Simulation summary

At the r2SCAN level, Hf2CrN3 in Immm shows an average DOS within approximately ±0.4 eV of the Fermi level of 0.290 states/eV per atom, a spin polarisation near the Fermi level of 1.56 % and a maximum local spin moment of 2.841 μ_B.